{"formula": "Ca3MgTe4", "sg": "Cmmm", "case": "(201) surface", "xc": "r2SCAN+rVV10", "ionization potential (IP) [eV]": 4.98}
{"formula": "CuAu-ordered Ga0.5Al0.5As", "sg": "P-4m2", "xc": "r2SCAN+rVV10", "G-modulus [GPa]": 46, "Young modulus [GPa]": 115}
{"formula": "Ba4GeAs4", "sg": "P-43n", "case": "(100) surface", "xc": "DFT (r2SCAN)", "remark": "may be polar", "surface formation energy [J/m^2]": 0.45}
{"formula": "Rb2(SH)I", "sg": "P21/m", "case": "Cl on S's site", "xc": "the study of a defect in HSE06 (with r2SCAN+rVV10's lattice and size correction)", "acceptor transition level of the defect above the valence band maximum (HSE06) [eV]": 2.68, "deepest defect transition level measured from the nearer of the VBM and CBM (HSE06) [eV]": 1.85, "dopant donor ionisation energy from the conduction-band edge calculated with HSE06 [eV]": 1.85}
{"formula": "CaZr2Ir2", "sg": "I4/mmm", "case": "(001) surface plane, slab: large", "xc": "the study of adsorption in BEEF-vdW (on RPBE's structures)", "standard deviation of the hydrogen adsorption energy over the BEEF-vdW ensemble [eV]": 0.08}
{"formula": "HfCu6Si2", "sg": "P4/mmm", "xc": "DFT (r2SCAN)", "magnetic moment [μB per atom]": 0.00}
{"formula": "HfTe4", "sg": "P21/m", "xc": "hybrid DFT (HSE06)", "magnetic moment [μB per atom]": 0.00}
{"formula": "La3Mg7In4", "sg": "C2/m", "xc": "r2SCAN+rVV10", "K0 [GPa]": 48}
{"formula": "ScTaC", "sg": "P-3m1", "xc": "DFT (r2SCAN)", "maximum on-site magnetic moment [Bohr magnetons]": 0.09, "magnetization [T]": 0.00, "absolute spin polarisation at the Fermi level [%]": 0.00, "lowest energy among non-FM spin configurations, referenced to FM [meV per magnetic atom]": -22}
{"formula": "Zr15SbO32", "sg": "P1", "xc": "PBE0", "remark": "the magnetic order is undecided", "maximum on-site magnetic moment [Bohr magnetons]": 0.14, "magnetization [T]": 0.02}
{"formula": "CsCuSe4", "sg": "P212121", "xc": "DFT (r2SCAN)", "calculated band gap [eV]": 1.34}
{"formula": "Pr2Zr2O7", "sg": "Fd-3m", "xc": "DFT (r2SCAN)", "mean linear thermal expansion coefficient at 300 K within the full quasi-harmonic approximation (r2SCAN) [×10⁻⁶ K⁻¹]": 12.3, "proportion of the positive part of the thermal expansion coefficient α at 300 K cancelled by phonons with Grüneisen parameter γ < 0, from the r2SCAN functional [%]": 0.00}
{"formula": "HfSe2", "sg": "Fd-3m", "xc": "DFT (r2SCAN)", "magnetic moment [μB per atom]": 0.00}
{"formula": "LiCu2", "sg": "Fd-3m", "xc": "r2SCAN+rVV10", "G-modulus [GPa]": 42, "Young modulus [GPa]": 108}
{"formula": "ThCr2Si2-type LaCo2Si2", "case": "(001) surface plane, slab: large", "xc": "learned potential, on a structure that it relaxed and DFT didn't", "carbon adsorption energy predicted by a machine-learning interatomic potential on a structure optimised by the potential rather than by DFT [eV]": 3.16, "oxygen adsorption energy predicted by a machine-learning interatomic potential on a structure optimised by the potential rather than by DFT [eV]": -1.69, "ΔΔE_ads(C − O) with both relaxation and energies from a machine-learning interatomic potential and no DFT relaxation [eV]": 4.852}
{"formula": "Li3V6O16", "sg": "Pm", "xc": "DFT (r2SCAN)", "remark": "the magnetic order is undecided", "maximum on-site magnetic moment [Bohr magnetons]": 0.33, "magnetization [T]": 0.04, "absolute spin polarisation at the Fermi level [%]": 100, "lowest energy among non-FM spin configurations, referenced to FM [meV per magnetic atom]": -2}